DFT results

r2SCAN predicts that an In atom (bonded to 5 O; to 6 O without the defect; 3.77 Å from the defect) at interstitial H (charge -1; as H on metal; nearest metals Zn at 1.6 Å, Ga at 1.8 Å, Ga at 2.7 Å, In at 3.1 Å and Ga at 3.3 Å) in amorphous InGaZnO4 (remark: not checked against measurements; a learned potential made the glass; usually not the lowest form at this charge; without the cell's charged background, about 0.2 eV higher per unit of positive charge; with the core hole its sign may differ) has an initial-state In 1s core-level shift (CLS) from the mean In binding energy in the defect-free film of 0.02 eV and an In 1s BE shift (initial state only, same atom, defective minus pristine) of -0.41 eV.

r2SCAN gives an In atom (bonded to 6 O; 3.89 Å from the defect) at interstitial H (charge -1; as a hydroxyl; nearest metals In at 2.9 Å, In at 2.9 Å, In at 2.9 Å, In at 3.0 Å and In at 3.0 Å) in a-In2O3 (remark: not checked against measurements; a learned potential made the glass; it may ionize in a larger cell; metals trap two of the electrons, and in HSE06 such forms are almost never as stable as charge +1; includes a lasting rearrangement of the glass; without the cell's charged background, about 0.2 eV higher per unit of positive charge; with the core hole its sign may differ) an initial-state In 1s core-level shift (CLS) from the mean In binding energy in the defect-free film of -0.17 eV and an In 1s BE shift (initial state only, same atom, defective minus pristine) of -0.27 eV.

r2SCAN predicts that an In atom (with a share of the trapped electrons; neighbours O at 2.09, 2.12 and 2.28 Å; nearest metal Zn at 2.53 Å; 2.9 Å from the defect) at interstitial H (charge -1; as a hydroxyl; nearest metals Zn at 2.6 Å, Zn at 2.6 Å, Ga at 2.6 Å, Ga at 2.6 Å and In at 2.9 Å) in a-In–Ga–Zn–O with cation ratio In:Ga:Zn = 1:1:2 (remark: not checked against measurements; a learned potential made the glass; metals trap two of the electrons, and in HSE06 such forms are almost never as stable as charge +1; includes a lasting rearrangement of the glass; without the cell's charged background, about 0.2 eV higher per unit of positive charge; with the core hole its sign may differ) has an initial-state In 1s core-level shift (CLS) from the mean In binding energy in the defect-free film of 0.26 eV and an In 1s BE shift (initial state only, same atom, defective minus pristine) of -0.20 eV.

r2SCAN predicts that an In atom (neighbours O at 2.07, 2.09, 2.16 and 2.39 Å; H at 1.82 Å; nearest metal Zn at 3.03 Å; 1.82 Å from the defect) at interstitial H (charge -1; as H on metal; nearest metals In at 1.8 Å, Ga at 2.3 Å, Ga at 2.7 Å, Zn at 2.8 Å and Zn at 3.0 Å) in a-In–Ga–Zn–O with cation ratio In:Ga:Zn = 4:2:3 (remark: not checked against measurements; a learned potential made the glass; usually not the lowest form at this charge; without the cell's charged background, about 0.2 eV higher per unit of positive charge; with the core hole its sign may differ) has an initial-state In 1s core-level shift (CLS) from the mean In binding energy in the defect-free film of -0.05 eV and an In 1s BE shift (initial state only, same atom, defective minus pristine) of -0.07 eV.

r2SCAN gives an In atom (neighbours O at 2.15, 2.17, 2.17, 2.19, 2.19 and 2.23 Å; nearest metal In at 3.19 Å; 2.63 Å from the defect) at interstitial H (charge +1; as a hydroxyl; nearest metals In at 2.6 Å, In at 2.6 Å, Ga at 2.8 Å, In at 2.8 Å and In at 3.2 Å) in a-InGaO (In:Ga = 3:1) (remark: not checked against measurements; a learned potential made the glass; includes a lasting rearrangement of the glass; without the cell's charged background, about 0.2 eV higher per unit of positive charge; with the core hole its sign may differ) an initial-state In 1s core-level shift (CLS) from the mean In binding energy in the defect-free film of -0.16 eV and an In 1s BE shift (initial state only, same atom, defective minus pristine) of 0.21 eV.

r2SCAN predicts that an In atom (bonded to 4 O; to 5 O without the defect; 2.13 Å from the defect) at an O vacancy (charge +2; the missing O was bonded to 2 In and 1 Ga; nearest metals In at 2.1 Å, In at 2.2 Å, Ga at 2.2 Å, In at 3.2 Å and In at 3.9 Å) in a-In–Ga–Zn–O with cation ratio In:Ga:Zn = 4:1:1 (remark: not checked against measurements; a learned potential made the glass; without the cell's charged background, about 0.2 eV higher per unit of positive charge; with the core hole its sign may differ) has an initial-state In 1s core-level shift (CLS) from the mean In binding energy in the defect-free film of 0.30 eV and an In 1s BE shift (initial state only, same atom, defective minus pristine) of 0.47 eV.

r2SCAN predicts that an In atom (bonded to 6 O; 3.51 Å from the defect) at an O vacancy holding two H (charge 0; as two H on metals; the missing O was bonded to 1 In and 3 Zn; nearest metals Zn at 1.9 Å, Zn at 2.1 Å, In at 2.1 Å, Zn at 2.8 Å and Zn at 3.3 Å) in amorphous In-Ga-Zn oxide (In:Ga:Zn = 3:1:1) (remark: not checked against measurements; a learned potential made the glass; with the core hole its sign may differ) has an initial-state In 1s core-level shift (CLS) from the mean In binding energy in the defect-free film of -0.15 eV and an In 1s BE shift (initial state only, same atom, defective minus pristine) of -0.12 eV.

r2SCAN gives an In atom (bonded to 5 O; 2.61 Å from the defect) at an O vacancy holding one H (charge -1; as H on metal; the missing O was bonded to 2 In and 2 Zn; nearest metals In at 1.6 Å, In at 1.9 Å, In at 2.5 Å, Zn at 2.5 Å and Zn at 2.8 Å) in amorphous In-Ga-Zn oxide (In:Ga:Zn = 5:1:6) (remark: not checked against measurements; a learned potential made the glass; it may ionize in a larger cell; metals trap two of the electrons, and in HSE06 such forms are almost never as stable as charge +1; includes a lasting rearrangement of the glass; without the cell's charged background, about 0.2 eV higher per unit of positive charge; with the core hole its sign may differ) an initial-state In 1s core-level shift (CLS) from the mean In binding energy in the defect-free film of 0.10 eV and an In 1s BE shift (initial state only, same atom, defective minus pristine) of 0.28 eV.

r2SCAN gives an In atom (bonded to 5 O; 2.99 Å from the defect) at interstitial H (charge -1; as a hydroxyl; nearest metals Zn at 2.4 Å, Zn at 2.5 Å, In at 2.6 Å, In at 2.8 Å and In at 3.0 Å) in a-In–Ga–Zn–O with cation ratio In:Ga:Zn = 2:1:1 (remark: not checked against measurements; a learned potential made the glass; metals trap two of the electrons, and in HSE06 such forms are almost never as stable as charge +1; without the cell's charged background, about 0.2 eV higher per unit of positive charge; with the core hole its sign may differ) an initial-state In 1s core-level shift (CLS) from the mean In binding energy in the defect-free film of 0.17 eV and an In 1s BE shift (initial state only, same atom, defective minus pristine) of -0.08 eV.

r2SCAN gives an In atom (bonded to 5 O; to 6 O without the defect; 3.58 Å from the defect) at interstitial H (charge -1; as H on metal; nearest metals Zn at 1.6 Å, In at 2.3 Å, In at 2.6 Å, Ga at 3.4 Å and In at 3.6 Å) in a-In–Ga–Zn–O with cation ratio In:Ga:Zn = 2:2:1 (remark: not checked against measurements; a learned potential made the glass; usually not the lowest form at this charge; without the cell's charged background, about 0.2 eV higher per unit of positive charge; with the core hole its sign may differ) an initial-state In 1s core-level shift (CLS) from the mean In binding energy in the defect-free film of 0.26 eV and an In 1s BE shift (initial state only, same atom, defective minus pristine) of 0.14 eV.

r2SCAN predicts that an In atom (bonded to 5 O; 3.12 Å from the defect) at interstitial H (charge +1; as a hydroxyl; nearest metals In at 2.6 Å, In at 2.6 Å, Ga at 2.7 Å, In at 3.1 Å and Zn at 3.2 Å) in a-In–Ga–Zn–O with cation ratio In:Ga:Zn = 10:1:1 (remark: not checked against measurements; a learned potential made the glass; without the cell's charged background, about 0.2 eV higher per unit of positive charge; with the core hole its sign may differ) has an initial-state In 1s core-level shift (CLS) from the mean In binding energy in the defect-free film of -0.14 eV and an In 1s BE shift (initial state only, same atom, defective minus pristine) of 0.08 eV.

r2SCAN predicts that an In atom (bonded to 6 O; 3.78 Å from the defect) at interstitial H (charge -1; as a hydroxyl; nearest metals In at 2.5 Å, Zn at 2.7 Å, In at 2.8 Å, In at 2.8 Å and In at 3.1 Å) in a-In–Ga–Zn–O with cation ratio In:Ga:Zn = 2:1:3 (remark: not checked against measurements; a learned potential made the glass; it may ionize in a larger cell; metals trap two of the electrons, and in HSE06 such forms are almost never as stable as charge +1; includes a lasting rearrangement of the glass; without the cell's charged background, about 0.2 eV higher per unit of positive charge; with the core hole its sign may differ) has an initial-state In 1s core-level shift (CLS) from the mean In binding energy in the defect-free film of 0.26 eV and an In 1s BE shift (initial state only, same atom, defective minus pristine) of -0.02 eV.